Simulation summary

crystal & system & method & remark & ΔH_298K for the reaction [eV] \\
\hline
the reaction TiF4(g) + Si2Cl6(g) + 5 H2(g) → TiSi2(s) + 6 HCl(g) + 4 HF(g) & - & CCSD(T) with measured sublimation enthalpies and rev-vdW-DF2's formation energy of the solid & - & 7.40 \\
Mo(C$_{6}$H$_{6}$)$_{2}$(g) + 6 NH$_{3}$(g) → Mo(s) + 6 HCN(g) + 6 CH$_{4}$(g) & - & ωB97M(2) with measured sublimation enthalpies & the same calculation in ωB97M-V missed its lab check & 3.40 \\
the reaction Ni(CH2CHCH2)2(g) + 4 SiH4(g) → NiSi2(s) + 2 SiH3CH2CHCH2(g) + 5 H2(g) & - & ωB97M(2) with measured sublimation enthalpies and rev-vdW-DF2's formation energy of the solid & the same calculation in ωB97M-V missed its lab check & -1.58 \\
the reaction MoO2Cl2(g) + 5 SiH2I2(g) → MoSi2(s) + SiCl2(g) + 2 SiO(g) + 5/2 H2(g) + 5 HI(g) + 5 I(g) & - & ωB97M(2) with measured sublimation enthalpies and rev-vdW-DF2's formation energy of the solid & the same calculation in ωB97M-V missed its lab check & 12.56 \\
reaction Ni(Me-amd)2(g) + 8 N2O(g) → Ni(s) + 4 CO2(g) + 4 HCN(g) + 7 H2(g) + 8 N2(g) & Me-amd: N,N'-dimethylacetamidinate & ωB97M-V with measured sublimation enthalpies & this method missed its lab check & -19.05 \\
the reaction 2 Ni(tmeda)Cl2(g) + 7 Al(C2H5)3(g) → Ni2Al3(s) + 4 Al(C2H5)2Cl(g) + 2 tmeda(g) + 13 C2H4(g) + 13/2 H2(g) & tmeda: tetramethylethylenediamine & ωB97M(2) with measured sublimation enthalpies and rev-vdW-DF2's formation energy of the solid & the same calculation in ωB97M-V missed its lab check & 5.72 \\
reaction of Co(CH$_{2}$CHCH$_{2}$)(CO)$_{3}$(g) with 3 HCOOH(g) to give Co(s), 9 CO(g) and 11/2 H$_{2}$(g) & - & ωB97M(2) with measured sublimation enthalpies & the same calculation in ωB97M-V missed its lab check & 8.12 \\
the reaction 5 Mo(CO)6(g) + 6 SiH3Cl(g) → Mo5Si3(s) + 3 SiCl2(g) + 30 CO(g) + 9 H2(g) & - & ωB97M-V with measured sublimation enthalpies and rev-vdW-DF2's formation energy of the solid & this method missed its lab check & 11.40 \\
the reaction TiI4(g) + 2 SiH3N(CH3)2(g) → TiSi(s) + SiI4(g) + 2 HN(CH3)2(g) + 2 H2(g) & - & ωB97M(2) with measured sublimation enthalpies and rev-vdW-DF2's formation energy of the solid & the same calculation in ωB97M-V missed its lab check & 0.51 \\
reaction Al(CH3CH(CH2)CH3)3(g) + Ru(dmbd)(CO)3(g) → RuAl(s) + dmbd(g) + 3 CH3C(CH2)CH3(g) + 3 CO(g) + 3/2 H2(g) & dmbd: 2,3-dimethylbutadiene & CCSD(T) with measured sublimation enthalpies and rev-vdW-DF2's formation energy of the solid & - & 2.50 \\
reaction Ni(iPr-dad)2(g) + SiH3Cl(g) → NiSi(s) + 2 iPr-dad(g) + H2(g) + HCl(g) & iPr-dad: 1,4-diisopropyl-1,4-diazabutadiene & ωB97M-V with measured sublimation enthalpies and rev-vdW-DF2's formation energy of the solid & this method missed its lab check & -0.28 \\
reaction Cu(hfac)(cod)(g) + 2 Al(CH3)3(g) → CuAl2(s) + cod(g) + CHCCHCCF2(g) + 2 HCHO(g) + 4 CH3F(g) + 1/2 H2(g) & cod: 1,5-cyclooctadiene, hfac: hexafluoroacetylacetonate & ωB97M-V with measured sublimation enthalpies and rev-vdW-DF2's formation energy of the solid & this method missed its lab check & 6.56 \\
gas–solid reaction Ti(C$_{6}$H$_{6}$)$_{2}$(g) + 9 AlH(CH$_{3}$)$_{2}$(g) → Al$_{3}$Ti(s) + 6 Al(CH$_{3}$)$_{3}$(g) + 2 C$_{6}$H$_{6}$(g) + 9/2 H$_{2}$(g), written per Ti(C$_{6}$H$_{6}$)$_{2}$ molecule & - & ωB97M-V with measured sublimation enthalpies and rev-vdW-DF2's formation energy of the solid & this method missed its lab check & -6.07 \\
reaction 3 Mo(N(CH3)2)4(g) + SiHCl3(g) → Mo3Si(s) + 12 CH3NCH2(g) + 5 H2(g) + 3 HCl(g) & - & ωB97M(2) with measured sublimation enthalpies and rev-vdW-DF2's formation energy of the solid & the same calculation in ωB97M-V missed its lab check & 7.93 \\
reaction Ru(hfac)2(CO)2(g) + CH3CH(CH3)OH(g) → Ru(s) + 2 Hhfac(g) + CH3C(CH3)O(g) + 2 CO(g) & Hhfac: hexafluoroacetylacetone (enol), hfac: hexafluoroacetylacetonate & ωB97M-V with measured sublimation enthalpies & this method missed its lab check & 1.55 \\
the reaction Pt(CH3)2(CO)2(g) + 5/2 O2(g) → Pt(s) + 2 CO2(g) + 2 CO(g) + 2 H2(g) + H2O(g) & - & ωB97M-V with measured sublimation enthalpies & this method missed its lab check & -10.58 \\